{"compound": "Mg2Sc", "space_group": "P6_3/mmc, #194", "method": "LDA", "density of states within about 0.4 eV of the Fermi level [states/eV per atom]": 1.084}
{"compound": "FePdPt", "space_group": "P1, #1", "method": "PBEsol", "density of states within about 0.4 eV of the Fermi level [states/eV per atom]": 0.818, "spin polarisation near the Fermi level [%]": -45.98, "largest spin moment on one atom [μB]": 3.130}
{"compound": "C3W2Zr2", "space_group": "R3m, #160", "system": "B-on-C substitution (site 2 of 3), 1 in 12", "method": "r²SCAN", "density of states within about 0.4 eV of the Fermi level [states/eV per atom]": 0.350}
{"compound": "body-centered cubic Ba", "method": "LDA", "density of states within about 0.4 eV of the Fermi level [states/eV per atom]": 1.352}
{"compound": "SrAu5", "space_group": "P6/mmm", "method": "PBE", "density of states within about 0.4 eV of the Fermi level [states/eV per atom]": 0.355}
{"compound": "Mo3NbS8", "space_group": "Imm2, #44", "system": "N-on-S substitution (site 4 of 4), 12.5% N", "method": "r²SCAN", "remark": "doubtful: the average over energy may be far from the value at the Fermi level itself, and can even change the other way", "density of states within about 0.4 eV of the Fermi level [states/eV per atom]": 0.208}
{"compound": "GeSiW", "space_group": "C2/m, #12", "method": "PBEsol", "density of states within about 0.4 eV of the Fermi level [states/eV per atom]": 0.196}
{"compound": "C2Hf5N6Zr3", "space_group": "Pm, #6", "method": "PBEsol", "density of states within about 0.4 eV of the Fermi level [states/eV per atom]": 0.267, "energy of mixing from Hf4CN3 and Zr4CN3 in the R-3m structure [meV/atom]": 3.733}